Computed values

| Crystal | Case | Theory | Remark | avg. ΔBE(Zn 2p) (11 Zn sites, vs. mean Zn BE of the defect-free film) [eV] | ΔEB(Zn 2p) relative to the Zn average in the defect-free film (minimum of 11 Zn sites) [eV] | Zn 2p core-level shift (CLS) from the mean Zn 2p BE of the defect-free film, maximum across the 11 sites that are Zn [eV] | ΔEB(Zn 2p) relative to the Zn average in the defect-free film (mean of the 4 sites coordinated to 3 O) [eV] | ΔEB(Zn 2p) relative to the Zn average in the defect-free film (mean of the 7 sites coordinated to 4 O) [eV] |
|---|---|---|---|---|---|---|---|---|
| low-density amorphous structure of InGaZnO4 at 4.75 grams per cubic centimetre | metal atom (of those within 4 Å) whose 1s level changes most at interstitial H (charge +1) | LAK ΔSCF on r2SCAN geometries | not checked against measurements; a learned potential made the glass; without the cell's charged background, about 0.2 eV higher per unit of positive charge; some sites aren't minima in HSE06; some sites include a lasting rearrangement of the glass | 0.37 | -0.20 | 0.90 | 0.62 | 0.22 |